DFT results

We ran PBEsol ΔSCF on r²SCAN+rVV10 geometries on a surface Hf atom (bonded to 6 O, and to N of the adsorbate; 3.2 Å below the adsorbate-free surface's top heavy atom) beside intact adsorbed SiMe2(NMe2)2 on amorphous HfO2 surface at a coverage of 6.7 OH per nm² (coverage 0.84 per nm²) (remark: its lab check passed, but had no case like this; one small patch, and a learned potential made the glass; less sure for a transition metal in a compound) and found that its Hf 4f7/2 relative binding energy (substrate line set to zero) is 0.23 eV.